DFT results

Hf5Si4 (space group P41212), compare: mixture by BEEF-vdW => formation energy in BEEF-vdW -0.778 eV per atom, spread of the formation energy over BEEF-vdW's ensemble 0.165 eV per atom, spread of the energy above the mixture of its competing phases 16 meV per atom, share of the ensemble in which it lies below the mixture of its competing phases 29 %
TaLiO2 (space group P63/mmc, No. 194) by r²SCANh => calculated least direct gap 2.69 eV, calculated band gap with spin-orbit coupling 2.46 eV, density 9.69 g/cm³, energy above competing phases -34 meV/atom
SnLa2Se (space group R-3m, No. 166), temperature: 300 by r2SCAN meta-GGA => share of the heat-carrying phonons' scattering that is by four-phonon collisions at 300 K by the Boltzmann equation in r2SCAN 13.3 %, free path beyond which half of the heat is carried at 300 K by the Boltzmann equation in r2SCAN 32.5 nm
ZrHf4C5 (space group I4/m, No. 87) by r²SCAN+rVV10 => volume 12.5 Å³/atom
Pd5MgTe (space group P4/mmm, No. 123) by r2SCAN meta-GGA => volume 17.0 Å³/atom
ZrMgO3 (0001) surface (space group R-3, No. 148) by r2SCAN meta-GGA => ionization energy 6.13 eV
Sc2SeS2 (space group Immm) by HSE06 hybrid DFT => calculated band gap 2.13 eV
RhAgS2 (space group P21/m, No. 11) by r2SCAN meta-GGA => shear modulus 25 GPa, Young's modulus 70 GPa
MgBi2Te4 (space group R-3m, No. 166) by r2SCAN meta-GGA => volume 33.8 Å³/atom
HgOHF (space group P212121, No. 19) by r2SCAN meta-GGA => calculated Kane energy of the transition across the least direct gap 0.07 eV
Ti4N5 (space group I4/m, No. 87) by phonons alone in r²SCAN, at 300 K => mean free path of electrons at 300 K in r2SCAN, with any correction for spin-orbit coupling 2.9 nm, phonon-limited resistivity at 300 K in r2SCAN, with any correction for spin-orbit coupling 78.27 μΩ cm
Ca3GeO5 (space group P63mc, No. 186) by Boltzmann equation in r²SCAN => share of the lattice thermal conductivity that is tunnelling between modes at 300 K by the Boltzmann equation in r2SCAN 11.14 %, ratio of the lattice thermal conductivity in r2SCAN at 300 K in the best direction to that in the worst 1.03, lattice thermal conductivity in r2SCAN at 300 K in the worst direction 4.26 W/(m K), mean width of the phonons, as a share of their frequency, in r2SCAN at 300 K 2.6 %, mean lattice thermal conductivity at 300 K by the Boltzmann equation in r2SCAN 4.34 W/(m K)